Simulation summary

chalcopyrite CuGaS$_2$; PBE+D3(BJ); hole mass (harmonic mean over directions) 0.320 m_e [measured: hole mass = 0.69 m_e (chalcopyrite)]
MgCdSn2S4 [Amm2]; DFT (PBE) (remark: doubtful); hole mass (harmonic mean over directions) 1.450 m_e
LaLuTa$_2$O$_8$ [C2], biaxially strained by -3.6% in the (100) plane; DFT-LDA (remark: doubtful); hole mass (harmonic mean over directions) 1.976 m_e
Na$_3$NbO$_8$ [I-42m]; r2SCAN meta-GGA (remark: doubtful); hole mass (harmonic mean over directions) 6.056 m_e
PbHg$_3$Se$_2$Te$_2$ [Cm]; PW91; hole mass (harmonic mean over directions) 0.678 m_e
ordered GaTe$_{0.5}$Se$_{0.5}$ [P-6m2]; rSCAN; hole mass (harmonic mean over directions) 0.212 m_e
K$_2$SeBr$_6$ [Fm-3m], +2% [111] uniaxial strain; DFT (PBE) (remark: doubtful); hole mass (harmonic mean over directions) 1.176 m_e
Ag$_2$PbO$_2$ [C2/c]; DFT (PBE) (remark: doubtful); hole mass (harmonic mean over directions) 1.043 m_e
ferroelectric LiTaO$_3$, +0.5% [11-20] uniaxial strain; DFT (PBEsol) (remark: doubtful); hole mass (harmonic mean over directions) 2.872 m_e
GeSn2N4 [Pm], at 4 GPa; DFT (PBEsol) (remark: doubtful); hole mass (harmonic mean over directions) 1.714 m_e
GaSbO$_4$ [P3$_1$21]; DFT-LDA (remark: doubtful); hole mass (harmonic mean over directions) 6.350 m_e
ScInGa$_2$O$_6$ [P3m1]; r2SCAN meta-GGA (remark: doubtful); hole mass (harmonic mean over directions) 0.865 m_e
GeSe, sheet; revPBE; hole mass (harmonic mean over directions) 0.208 m_e
ordered Ge$_{0.5}$Si$_{0.5}$O$_2$ [I-4m2]; DFT (PBEsol) (remark: doubtful); hole mass (harmonic mean over directions) 2.497 m_e
ordered Mg$_{0.5}$Zn$_{0.5}$SiO$_3$ [R3]; DFT (PBE); hole mass (harmonic mean over directions) 2.463 m_e
SrC$_2$-II, -1% [001] uniaxial strain; rSCAN (remark: doubtful); hole mass (harmonic mean over directions) 3.041 m_e
HfZr3O8 [I-42m]; DFT (PBE) (remark: doubtful); hole mass (harmonic mean over directions) 1.562 m_e
SnPtS$_4$ [P2/m]; DFT-LDA; hole mass (harmonic mean over directions) 0.445 m_e
Mg3CdO4 [Pm-3m], -2% biaxial strain in the (001) plane; DFT (PBEsol) (remark: doubtful); hole mass (harmonic mean over directions) 0.674 m_e
GeZrO$_4$ [P-4m2]; DFT (PBEsol) (remark: doubtful); hole mass (harmonic mean over directions) 1.658 m_e
ZrSi$_5$C$_6$ [P3m1]; DFT (PBE) (remark: doubtful); hole mass (harmonic mean over directions) 1.836 m_e
ordered Mg$_{0.4}$Cd$_{0.6}$O [Imm2], lattice fixed to that of Mg$_2$Zn$_3$O$_5$; optB88-vdW; hole mass (harmonic mean over directions) 1.440 m_e
Si$_3$CO$_8$ [C2]; DFT (PBEsol); hole mass (harmonic mean over directions) 2.242 m_e; shear modulus (Hill average) 49.64 GPa; Young's modulus (Hill average) 99.07 GPa
hexagonal diamond Si [P6$_3$/mmc]; DFT (PBEsol); hole mass (harmonic mean over directions) 0.263 m_e [measured: Si (Fd-3m): hole mass = 0.49 m_e (300 K)]
GaS, 2D sheet; DFT (PBEsol); hole mass (harmonic mean over directions) 3.196 m_e
BaCaPt$_3$O$_8$ [R3m]; DFT (PBEsol); hole mass (harmonic mean over directions) 2.569 m_e
ScGaO$_3$ [C2/m], under +2.25% shear between [001] and [010]; DFT (PBEsol) (remark: doubtful); hole mass (harmonic mean over directions) 1.329 m_e
LaLuAl2O6 [R3], +0.5% biaxial strain in the (0001) plane; DFT (PBE) (remark: doubtful); hole mass (harmonic mean over directions) 0.982 m_e
Al$_3$As$_2$Sb [I-4m2]; MS2; hole mass (harmonic mean over directions) 0.267 m_e
In$_2$BN$_3$ [P3m1]; LAK; hole mass (harmonic mean over directions) 0.292 m_e
WMo3O12 [Pm], +2.4% uniaxial strain along [100]; rev-vdW-DF2; hole mass (harmonic mean over directions) 1.848 m_e; energy relative to the unstrained cell 3.300 meV/atom; uniaxial stress, positive in tension 3.374 GPa
Rb2AgSb [Cmcm], +1.6% biaxial strain in the (100) plane; DFT (PBEsol); hole mass (harmonic mean over directions) 1.870 m_e; energy relative to the unstrained cell 2.270 meV/atom; mean in-plane stress, positive in tension 0.629 GPa